DFT results

Calculations on the (101) facet of Al₃Os₂ (space group I4/mmm) (Al-terminated, with Al and Os beneath) with r²SCAN yield a work function of 3.96 eV.
Calculations on the (001) surface of FePt2Zn (space group P4/mmm) (ending in half a plane of Zn over Pt) with r²SCAN yield a work function of 4.20 eV.
With r²SCAN, we obtain for the (111̄) facet of CuLa₂SbS₆ (space group P2₁/c) (terminated by 3 S, with La beneath) a work function of 5.04 eV.
With r²SCAN, we obtain for the (111) facet of GaCuIrNi (space group F4̄3m) (Ni-terminated, with Cu beneath) a work function of 4.90 eV.
With r²SCAN, we obtain for the (101) facet of Co₂LuGe₂ (space group I4/mmm) (Co-terminated, with Ge beneath) a work function of 4.79 eV.
Calculations on the (111) surface of AgAuZn2 (space group Fm-3m) (ending in Zn over Au) with r²SCAN yield a work function of 4.26 eV.
With r²SCAN, we obtain for the (001) facet of Fe₂DySiC (space group Cmcm) (Fe-terminated, with C beneath) a work function of 4.48 eV.
Calculations on the (100) facet of Pd₂RuY₃ (space group P4/mmm) (RuPd₂-terminated, with 3 Y beneath) with r²SCAN yield a work function of 4.37 eV.
Calculations on the (101) facet of IrNi₂Cr (space group I4̄m2) (Cr-terminated, with Ir beneath) with r²SCAN yield a work function of 4.10 eV.
With r²SCAN, we obtain for the (401̄) facet of Ti₂NiS₄ (space group C2/m) (S-terminated, with Ti beneath) a work function of 5.15 eV.
With r²SCAN, we obtain for the (101̄0) facet of IrBa₂O₆ (space group P6₃mc) (terminated by half a layer of Ba, with O beneath) a work function of 4.38 eV.
With r²SCAN, we obtain for the (110) facet of La₄Ge₃ (space group I4̄3d) (terminated by half a layer of La, with LaGe beneath) a work function of 2.72 eV.